Simulation summary

| crystal | space group | case | theory | intrinsic coherence length ξ0 [nm] | superconducting gap variation across the Fermi surface (r2SCAN, SOC-corrected where applicable) [%] | λ⟨ω²⟩ (r2SCAN, with any SOC correction) [meV²] |
|---|---|---|---|---|---|---|
| HfN₃Ti₂ | P3̄m1 | spin-orbit: if heavy | Eliashberg theory (on r2SCAN's linear response, with PBEsol's spin-orbit correction) | 43 | 38 | 1140 |